Simulation summary

monoclinic Co2Gd2Mg3 (C2/m) by MACE-MPA-0 (machine-learned potential) (remark: without LO-TO splitting) => top zone-centre optical mode 246 cm⁻¹